Calculated properties

Crystal  Space group  System  Functional  ¹⁴N Fermi contact hyperfine constant [MHz]  ¹⁴N anisotropic hyperfine constant b (A∥ = a + 2b) [MHz]  ¹⁴N quadrupole coupling constant e²qQ/h [MHz]  net spin within the atom's Voronoi cell [electrons]
wurtzite AlN  P63mc  Zr on Al's site next to a vacancy of Al, charge -1, spin 1/2, about C1 symmetry, nucleus: N with 4 Al at 1.89 to 1.90 Å, 2.89 Å from the atom with the most spin, the lower in isotropic coupling's size of 2 such  DD-PBE0 on HSE06 geometries  4.10  1.99  -0.04  0.034
wurtzite GaN  P63mc  Zn on Ga's site next to interstitial F, charge -1, spin 1/2, about Cs symmetry, nucleus: N with 3 Ga at 1.89 to 1.94 Å, with the most spin  PBEsol on HSE06 geometries  24.6  33.9  3.25  0.705